Computed values

BaCo12B6 (space group R-3m, rhombohedral) by DFT-r2SCAN -> formation energy per atom -0.13 eV/atom